Simulation summary

gaseous BBr2(SH), name: dibromo(sulfanyl)borane by ωB97M-V//ωB97X-D3(BJ) => energy change of the cation on relaxation from the neutral geometry -0.36 eV
gaseous Nb(SH)3, name: tris(sulfanyl)niobium by ωB97M-V//ωB97X-D3(BJ) (remark: the neutral has a lower form) => energy change of the cation on relaxation from the neutral geometry -0.44 eV, change in anion energy upon optimization from the neutral structure (anion rearranges) -1.77 eV
gaseous La(NH2)2, name: diamidolanthanum by ωB97M-V//ωB97X-D3(BJ) => energy change of the cation on relaxation from the neutral geometry -0.16 eV, anion energy change on optimisation from the neutral molecule's geometry 0.02 eV
gaseous SnFBr, name: bromofluorotin by ωB97M-V//ωB97X-D3(BJ) => energy change of the cation on relaxation from the neutral geometry -0.16 eV, anion energy change on optimisation from the neutral molecule's geometry -0.19 eV
gaseous Sn(OtBu)3, name: tris(tert-butoxo)tin by ωB97M-V//ωB97X-D3(BJ) => energy change of the cation on relaxation from the neutral geometry -1.06 eV, anion energy change on optimisation from the neutral molecule's geometry -0.79 eV
gaseous InMe3(PH3), name: trimethyl(phosphine)indium by ωB97M-V//ωB97X-D3(BJ) => energy change of the cation on relaxation from the neutral geometry -1.03 eV
gaseous Si(vinyl)F2, name: difluoro(vinyl)silicon by ωB97M-V//ωB97X-D3(BJ) => energy change of the cation on relaxation from the neutral geometry -1.32 eV, anion energy change on optimisation from the neutral molecule's geometry -0.70 eV
gaseous Al(O)H, name: hydridooxoaluminium by ωB97M-V//ωB97X-D3(BJ) => energy change of the cation on relaxation from the neutral geometry -0.23 eV
gaseous Sb4, name: tetraantimony by ωB97M-V//ωB97X-D3(BJ) => energy change of the cation on relaxation from the neutral geometry -0.38 eV
gaseous CBr2, name: dibromomethylene by ωB97M-V//ωB97X-D3(BJ) => energy change of the cation on relaxation from the neutral geometry -0.80 eV, anion energy change on optimisation from the neutral molecule's geometry -0.33 eV
gaseous SiHMe2, name: hydridodimethylsilicon by ωB97M-V//ωB97X-D3(BJ) => energy change of the cation on relaxation from the neutral geometry -0.95 eV, anion energy change on optimisation from the neutral molecule's geometry -0.56 eV
gaseous VO2(OH), name: hydroxodioxovanadium by ωB97M-V//ωB97X-D3(BJ) => energy change of the cation on relaxation from the neutral geometry -0.59 eV, anion energy change on optimisation from the neutral molecule's geometry -0.33 eV
gaseous IrBr, name: iridium monobromide by ωB97M-V//ωB97X-D3(BJ) => energy change of the cation on relaxation from the neutral geometry -0.14 eV
gaseous FeCpH(CO)2, name: dicarbonyl(cyclopentadienyl)hydridoiron by ωB97M-V//ωB97X-D3(BJ) => energy change of the cation on relaxation from the neutral geometry -0.46 eV
gaseous TiF(NH3), name: amminefluorotitanium by ωB97M-V//ωB97X-D3(BJ) (remark: a ground state's spin is unsure) => energy change of the cation on relaxation from the neutral geometry -0.14 eV, anion energy change on optimisation from the neutral molecule's geometry -0.01 eV
gaseous FeMe2, name: dimethyliron by ωB97M-V//ωB97X-D3(BJ) => energy change of the cation on relaxation from the neutral geometry -1.07 eV, anion energy change on optimisation from the neutral molecule's geometry -0.01 eV